DFT results

| Compound | Case | Method | Remark | Minimum N-Si distance from the solute [angstrom] | Minimum N-Ti distance from the solute [angstrom] | Bader charge of the nitrogen solute [e] | Site volume of the N solute from Voronoi tessellation [Å³] |
|---|---|---|---|---|---|---|---|
| interstitial N at the coincidence interface of C54 TiSi2(001) with N-terminated TiN(111) | lowest-energy configuration, one solute atom per 1.38 nm² of interface, 7:19 surface-cell coincidence, in-plane rotation of 4.2°, in-plane strains of -3.1% and -3.6% in TiN, a the shortest and c the longest lattice vector | DFT (r2SCAN) | an idealized interface, with no sites tried inside the TiN | 1.80 | 2.24 | -2.35 | 10.9 |